First-principles data

We ran hybrid DFT (HSE06) on Al-on-Ga substitutional defect near the amorphous Al$_2$O$_3$/amorphous InGa$_3$Zn$_2$O$_8$ heterointerface (z = 2.1 Å into a-InGa$_3$Zn$_2$O$_8$ (z = 0 at interface 1), bonding neighbors: 4 O) (remark: one site in one model; shallow levels aren't counted) and found that its equilibrium charge state over the entire bandgap of amorphous InGa$_3$Zn$_2$O$_8$ is 0.00 e.

When C on O's site with added H near the interface of amorphous HfO2 on amorphous InGa3Zn2O8 (0.1 Å into the amorphous HfO2 from interface 1) is calculated with hybrid DFT (HSE06) (remark: one site in one model; shallow levels aren't counted; the passivant doesn't stay bonded at the defect; includes a wider rearrangement of the stack), the equilibrium charge state over the entire bandgap of amorphous InGa$_3$Zn$_2$O$_8$ is 7 e.